Computed values

## clean 2×1-reconstructed Si(001) surface, band of the antisymmetric deformation of GeH3 bonded to Ge (2 modes per cell) at the reacting site after the step GeH4(g) → GeH3* + H* (at neighbouring atoms of two dimers in one row (bare Si and bare Ge)), 2.4 nm² cell
GGA-PBEsol results
remark: not checked against measurements; the product may have lower forms
IR intensity per cell with the field normal to the surface: 0.4 km/mol